Computed values

| compound | space group | case | functional | remark | result |
|---|---|---|---|---|---|
| hydrogenated amorphous silicon carbide (SiC:H) with 42% H (modelled as Si40C44H60) | - | one Xe atom, at one cell's bottleneck, centred 1.45 Å from the nearest atom of the undisturbed glass, closest contact Xe to H 2.53 Å | r²SCAN+rVV10 | the glass is a bond-switching model | jump distance 7.4 Å; max. net displacement of a matrix atom in the diffusion jump 1.9 Å; saddle-point energy of that single hop relative to its higher-energy endpoint (lower-precision settings) 1.75 eV; diffusion barrier of that individual hop from its more stable site, with coarser settings 2.07 eV |
| amorphous SiOCN with 11% H (modelled as Si40O40N18C10H14) | - | reaction Si-C + H2 → Si-H + H-C of one molecule with one Si-C bond, at one 1.93 Å bond picked as typical, with the attacked Si bonded to 1 O, 1 N and 2 C, and the leaving C to 4 Si at angles of 102°, 107° and 113° to the bond | rev-vdW-DF2 on r²SCAN+rVV10 geometries | barely checked against measurements; the glass is a bond-switching model; other bonds change too; probably about 0.2 eV too low, to judge by coupled cluster on molecules | transition-state energy relative to the gas-phase molecule and pristine glass 2.78 eV; reaction barrier measured from the molecule's most stable state beside the bond 1.02 eV |
| rearranged model of amorphous Al2O3 with OH termination in which fluorine replaces 1.8 OH groups per square nanometer | - | 1.11 nm² supercell | r²SCAN+rVV10 | from a provisional projection; one patch of a glass that a learned potential made | mean ICOHP per F-Al bond, added F with 1 Al neighbors -7.33 eV; ICOBI bond index of the F–Al bonds, averaged over added F with Al coordination number 1 0.58 |
| gas-phase dissociative ionization e⁻ + Hf(NH2)2(NMe2) → Hf(NH2)2⁺ + NMe2 + 2 e⁻ | - | - | r²SCAN-D4//ωB97X-D3(BJ) | not checked against measurements | thermochemical threshold E_th(0 K) 9.99 eV |
| monoclinic ZrO2, space group P21/c, with Gd on 12.5% and Ta on 12.5% of cation sites | - | fully relaxed, single Zr24Gd4Ta4O64 SQS | DFT-PBEsol | - | ε_r^S (static, mean) 21.6; lowest principal low-frequency permittivity at constant strain, electronic plus ionic 17.2; middle eigenvalue of the static dielectric tensor at fixed strain 22.6; highest principal component of the static clamped-strain permittivity 24.9 |
| substitutional W on an Ga site near the amorphous HfO2/amorphous InGa3Zn2O8 interface | - | 1.5 Å deep in a-InGa3Zn2O8, measured from interface 1 | HISS | one site in one model; shallow levels aren't counted; includes a wider rearrangement of the stack | q(E_F = E_VBM), a-InGa3Zn2O8 3 e; equilibrium charge state at E_F = E_C in a-InGa3Zn2O8 2 e |
| OH-covered monoclinic HfO2(-111) (2.3 terminal OH nm⁻², 2.3 bridging OH nm⁻²) | - | band of the bend of CH bonded to two C (mixed with the skeletal bend at CH bonded to two C; skeletal bend at C bonded to two C and N; the 9th highest in wavenumber of 9 such; one mode per cell) at the reacting site after the step OH* + aniline → NHPh* + H2O, 1.3 nm² surface cell | rev-vdW-DF2 | such values missed their lab check in r2SCAN+rVV10; the product may have lower forms | ω_harm 705 cm⁻¹ |
| amorphous Si3N4, surface groups: 4.3 NH2/nm² + 4.3 NH/nm² | - | reaction [C6H5S]* + Ru(tmm)(CO)3 → [C6H5S]Ru(tmm)(CO)2* + CO (Ru(tmm)(CO)3 = tricarbonyl(trimethylenemethane)ruthenium) at a full inhibitor layer of benzenethiol (bound by PhSH + NH2* → C6H5S* + NH3; 3.4 per nm²), less one molecule per cell,, surface cell area 1.16 nm² | ωB97M-V//r²SCAN+rVV10 | not checked against measurements; its edge-sharing tetrahedra may be unusually reactive; one patch of a glass that a learned potential made; the slab has a lower form | reaction energy from the separated reactants to the adsorbed products 1.25 eV; reaction energy including product desorption, relative to the separated reactants 1.26 eV |
| OH⁻-induced splitting of GeCl3-OGeH3 (GeO2 model cluster) at its Ge–O bond under aqueous conditions | - | 3 additional explicit H₂O, etchant at 1 mol L⁻¹, associative reaction path | PBE0-D3(BJ)/SMD//B3LYP-D4 | this method missed its lab check | overall free-energy barrier ΔG‡ (25 °C, largest climb from the reactants or any earlier minimum) 49.5 kJ/mol; log10 of the Eyring rate constant per bond (s⁻¹) at 25 °C and 1 M etchant 4.1 |
| gas-phase dissociative ionization e⁻ + MeCH=NH → CH3CNH + H⁺ + 2 e⁻ | - | parent molecule: ethanimine | PBE0-D3(BJ)//ωB97X-D3(BJ) | - | thermochemical threshold E_th(0 K) 17.53 eV |
| K | Im-3m | r2SCAN structure | PBEsol + Boltzmann transport with a constant mean free path | the same calculation in r2SCAN missed its lab check | low-field Hall coefficient R_0 at T = 295 K -4.78 ×10⁻¹⁰ m³/C |
| amorphous InGaZnO4 | - | O atom (bonded to 2 In and 2 Zn; 2.75 Å from the defect) at interstitial H (charge +1; as a hydroxyl; nearest metals Zn at 2.3 Å, In at 2.5 Å, In at 2.6 Å, Ga at 2.8 Å and Zn at 3.0 Å) | DFT (r2SCAN) | not checked against measurements; a learned potential made the glass; without the cell's charged background, about 0.2 eV higher per unit of positive charge; with the core hole its sign may differ | initial-state contribution to the O 1s binding energy shift from the average over O atoms in the defect-free film -0.06 eV; initial-state ΔBE(O 1s) vs. the same atom without the defect 0.40 eV |
| wz-GaN:Mg,W with 6.25% Mg and 2.08% W as percentages of all cation sites | - | stress-free, Ga44Mg3WN48 SQS supercell, one configuration, monodomain | DFT-PBEsol | the same calculation in r2SCAN+rVV10 missed its lab check | piezoelectric modulus d33 3.3 pm/V; piezoelectric modulus d31 -1.7 pm/V; piezoelectric modulus d15 -3.3 pm/V; d33,f (clamped film, along c) 2.42 pm/V |
| Al(CH3)F2* dissociation into AlF2* and CH3* on W(110) | - | - | harmonic transition-state theory on r²SCAN+rVV10//rev-vdW-DF2 | the same calculation in rev-vdW-DF2 missed its lab check on barriers; no saddle, as the path falls straight to the products | log10 of the forward rate coefficient in s⁻¹ at 200 °C 13.0; log10 of the forward rate coefficient in s⁻¹ at 300 °C 13.1; log10 of the forward rate coefficient in s⁻¹ at 400 °C 13.1; log10 of the backward rate constant in site⁻¹ s⁻¹ at 300 °C and unit coverages 9.0; log10 of the reaction probability per incident gas molecule at 300 °C 0.0 |
| rutile tin(IV) oxide | - | carbon at the oxygen position, charge -1, spin 1/2, about C2v symmetry, nucleus: O with 3 Sn at 2.03 to 2.10 Å, 3.0 Å from the atom with the most spin, mean of 4 alike | hybrid DFT (HSE06) | - | N_p↑ − N_p↓ in the atom's PAW sphere 0.009 electrons |
| Nb | Im-3m | free-standing 0.67 nm thick (111) film, 7 atomic layers, 300 K, current along [10-1] | DFT (r2SCAN) | not checked against measurements; magnetic here, unlike the bulk, perhaps spuriously; functionals differ widely on its moments | ballistic conductance divided by width (G_b/W) 4.72 G₀/nm; G_ballistic/A 0.545 ×10¹⁵ S/m²; specific ballistic conductance (G/A) divided by its bulk value 0.295; (σ/τ)/(σ/τ)_bulk at equal constant τ 0.145; proportion of the ballistic conductance G_bal in the spin channel with the higher transmission 50 % |
| homonuclear pair of neutral rhodium atoms in isolation | - | zero of energy at infinitely separated atoms, lowest electronic state obtained | scalar-relativistic MP2 | not checked against measurements; far from CCSD(T), as second order isn't enough | potential energy of interaction with the atoms 1.5 Å apart 11.62 eV; potential energy of interaction with the atoms 1.6 Å apart 4.322 eV; potential energy of interaction with the atoms 1.8 Å apart -2.753 eV; potential energy of interaction with the atoms 2 Å apart -4.927 eV; potential energy of interaction with the atoms 2.2 Å apart -5.475 eV |
| clean Si(001)-2×1 | - | band of the symmetric Si-Cl stretch of Cl bonded to Si (mixed with the motion of the slab's own bonds; Si-Si stretch of Si bonded to two Cl and two Si; one mode per cell) at the reacting site after the step SiCl2(g) → SiCl2* (at the two atoms of one dimer (bare Si and bare Si)), 2.4 nm² cell | r²SCAN+rVV10 | the product may have lower forms; less sure, as it couples to atoms that were held | ω_harm 405 cm⁻¹ |
| epsilon-titanium(II) hydride | - | r²SCAN geometry | r²SCAN + Boltzmann transport with a constant mean free path | not checked against measurements | [ρ(B) − ρ(0)]/ρ(0) (orbital, B ⊥ J, mean of three axes, Bλ = 100 T nm) 1.3 %; [ρ(B) − ρ(0)]/ρ(0) (orbital, B ⊥ J, mean of three axes, Bλ = 1000 T nm) 60 %; ordinary (orbital) longitudinal magnetoresistance averaged over three axes at a field–mean-free-path product of 100 T nm 0.70 %; ordinary (orbital) longitudinal magnetoresistance averaged over three axes at a field–mean-free-path product of 1000 T nm 21 % |
| Mo3Si | Pm-3n | Si on Mo's site paired with one Mo vacancy | DFT-PBEsol | the same calculation in r2SCAN missed its lab check on diffusion in compounds | activation energy for migration 1.66 eV; diffusion activation energy Q, E_f + E_m, stoichiometric composition at 300 °C 5.47 eV |
| the reaction Ir(acac)(CO)2* + O* → Ir(CH3C(O)CC(CH3)O)(CO)2* + OH* on Ir(111) precovered with 5.0 O per nm² | - | 1.61 nm² cell, acac: acetylacetonate | RPBE//rev-vdW-DF2 | - | activation energy relative to the separately adsorbed reactants 2.44 eV |
| single Ag-for-Ta substitution 1.3 Å under the terminating Al plane of Al3Ta(110) | - | off-site relaxation of Ag | rev-vdW-DF2 | this method missed its lab check on pure metals | E_sub (Ag replacing Ta, solid Ag and Ta as references) 1.17 eV; segregation energy relative to the equivalent site 4.0 Å below the surface (negative if this site is favored) -0.41 eV |
| surface reaction CH3CC* → CH2CC* + H* on the Si-terminated IrSi(011) surface (axes b < a < c) | - | - | harmonic transition-state theory on r²SCAN+rVV10//rev-vdW-DF2 | the same calculation in rev-vdW-DF2 missed its lab check on barriers | log10 of the forward rate coefficient in s⁻¹ at 200 °C -2.0; log10 of the forward rate coefficient in s⁻¹ at 300 °C 0.6; log10 of the forward rate coefficient in s⁻¹ at 400 °C 2.4; log10 of the backward rate constant in site⁻¹ s⁻¹ at 300 °C and unit coverages 4.4 |
| O at the Σ7 (321)[-111] symmetric tilt grain boundary in fcc Cu | - | one solute atom per 0.96 nm² | DFT (r2SCAN) | not checked against measurements | ΔE_seg,FS from interstitial bulk Cu, minimum-energy site on either fracture surface, negative if bound -2.06 eV |
| amorphous In-Ga-Zn-O (In:Ga:Zn = 5:1:6) | - | O atom (bonded to 2 In and 2 Zn; to 2 In and 3 Zn without the defect; 2.82 Å from the defect) at an O vacancy (charge +2; the missing O was bonded to 2 In and 2 Zn; nearest metals Zn at 1.9 Å, In at 2.2 Å, In at 2.3 Å, Zn at 2.6 Å and Ga at 3.2 Å) | DFT (r2SCAN) | not checked against measurements; a learned potential made the glass; without the cell's charged background, about 0.2 eV higher per unit of positive charge; with the core hole its sign may differ | initial-state contribution to the O 1s binding energy shift from the average over O atoms in the defect-free film -0.07 eV; initial-state ΔBE(O 1s) vs. the same atom without the defect 0.06 eV |
| SiO2(0001) α-quartz slab, initially clean with siloxane termination, following replacement of oxygen by fluorine (2.8 O nm⁻², 2 F for each) | - | reaction O(surface) + 2 HF(g) → 2 F(surface) + H2O(g), 1.44 nm² supercell | RPBE//r²SCAN+rVV10 | not checked against measurements; a rebuilt layer, which a real surface needn't reach | coverage-averaged reaction energy, 0 → this coverage -1.28 eV; mean energy change of the reaction on going from 1.4 nm⁻² to this coverage -0.86 eV |
| two-atom system of uncharged H and Cl in free space | - | zero of energy at infinitely separated atoms, lowest electronic state obtained | scalar-relativistic MP2 | not checked against measurements | potential energy of interaction with the atoms 0.25 Å apart 285.1 eV; potential energy of interaction with the atoms 0.3 Å apart 202.1 eV; potential energy of interaction with the atoms 0.35 Å apart 147.7 eV; potential energy of interaction with the atoms 0.4 Å apart 109.2 eV; potential energy of interaction with the atoms 0.45 Å apart 80.78 eV; potential energy of interaction with the atoms 0.5 Å apart 59.40 eV |
| loss of one Si atom from adsorbed SiOH to the Mo(321) surface, leaving OH* and Si* | - | - | harmonic transition-state theory on rev-vdW-DF2 | this method missed its lab check on barriers | log10 of the forward rate coefficient in s⁻¹ at 200 °C 11.7; log10 of the forward rate coefficient in s⁻¹ at 300 °C 11.9; log10 of the forward rate coefficient in s⁻¹ at 400 °C 12.0; log10 of the backward rate constant in site⁻¹ s⁻¹ at 300 °C and unit coverages 3.3 |
| gas-phase dissociative ionization e⁻ + nPrCHO → CH3CH2CHCHO⁺ (rearranged) + H + 2 e⁻ | - | parent molecule: butanal | r²SCAN-D4//ωB97X-D3(BJ) | - | thermochemical threshold E_th(0 K) 10.44 eV |
| H-terminated 4H-SiC(0001) (one H per surface Si) | - | F atom (bonded to Si of the surface; accepting an H bond from F) of reacted XeF2 (split into Xe (with no bond to the surface), HF (with H from the slab, with no bond to the surface) and F (on Si)), adsorbed at a surface density of 1.02 × 10¹⁴ per cm² | PBEsol ΔSCF on r²SCAN+rVV10 geometries | its lab check passed, but had no case like this; other products may be lower | F 1s core-electron binding energy (CEBE) from the adsorbate-free substrate's vacuum level on a scale anchored to one measured line 691.26 eV |
| wurtzite AlN | - | (0001) film at +1% biaxial strain, uniform polarization reversal through the layered hexagonal structure | DFT (r2SCAN) | not checked against measurements | polarization switching barrier 363.1 meV per formula unit |
| reaction Si(CH3)3(N(C(CH3)(NCH3))(CH3))* → Me-amd* + Si(CH3)3* on Ru(0001) | - | Me-amd: N,N'-dimethylacetamidinate | r²SCAN+rVV10//rev-vdW-DF2 | not checked against measurements | reaction energy with each species adsorbed separately -1.03 eV |